DFT results

compound; space group; case; functional; result
BiGaCl6; R-3; cell parameters taken from BiAlCl6; PET-OMat-S+D3(BJ) (machine-learned potential); bulk modulus 36 GPa
RbCuF6; R-3; -; PET-MAD-S 1.6+D3(BJ) (machine-learned potential); energy of formation -1.65 eV per atom